Simulation summary

* Ni at the Σ19 (331)[1-10] symmetric-tilt GB of fcc Cu, on Cu sites, solute coverage 3.59 atoms/nm²: DFT (r2SCAN) (remark: the solute's site lies off the boundary plane) smallest distance between an nickel atom and any copper atom 2.42 Å, smallest distance between two Ni atoms 2.53 Å, Ni solute Bader net charge -0.08 e, solute-induced expansion normal to the boundary (relative to the clean boundary) -0.04 Å